Calculated properties

- CoAgSn6 [R-3, No. 148]: DFT (PBEsol) density of states within about 0.2 eV of the Fermi level 0.496 states/eV per atom
- Au4CuBi4 [I-42m, No. 121]: DFT (r2SCAN) density of states within about 0.2 eV of the Fermi level 0.460 states/eV per atom